| Crystal | Symmetry | System | Theory | Remark | Hole effective mass (harmonic mean over directions) [m_0] |
|---|---|---|---|---|---|
| ordered KCl0.5Br0.5 | R-3m | under biaxial strain of +1% in the (0001) plane | r2SCAN | doubtful | 1.864 |